{"compound": "Cu3GeSe2S2", "space_group": "C2", "method": "r2SCAN meta-GGA", "occupied Se 4p band center relative to the Fermi level [eV]": -3.50, "n(S 3p) per atom summed over filled states": 4.7, "occupied S 3p band center relative to the Fermi level [eV]": -4.12}
{"compound": "CuCrVS4", "space_group": "Imma", "method": "r2SCAN meta-GGA", "n(S 3p) per atom summed over filled states": 4.7, "occupied S 3p band center relative to the Fermi level [eV]": -3.50}
{"compound": "SrBiSe3", "space_group": "C2/m", "method": "r²SCAN+rVV10", "calculated band gap E_g [eV]": 1.4}
{"compound": "K6InS4Cl", "space_group": "P63mc", "method": "r²SCAN+rVV10", "n(K 3p) per atom summed over filled states": 6.0, "K 3p-band center vs. VBM (occupied states) [eV]": -12.82, "n(In 5s) per atom summed over filled states": 0.9, "In 5s-band center vs. VBM (occupied states) [eV]": -5.41, "n(In 5p) per atom summed over filled states": 1.7, "n(S 3p) per atom summed over filled states": 5.1}
{"compound": "Ca2Cu15Al2", "space_group": "R-3m", "method": "r2SCAN meta-GGA", "E_form [eV per atom]": -0.1}
{"compound": "Rb2PdF6", "space_group": "Fm-3m", "method": "HSE06 hybrid DFT", "calculated minimum vertical gap between the valence and conduction bands [eV]": 4.61, "calculated band gap with SOC [eV]": 4.52}
{"compound": "TlCdF3", "space_group": "R3c", "method": "r²SCAN+SOC", "valence-band spin splitting [meV]": 0.00, "conduction-band spin splitting Δ_c [meV]": 0.00}
{"compound": "La6Si2ON", "space_group": "Fm-3m", "method": "r2SCAN meta-GGA", "V/N [Å^3/atom]": 25}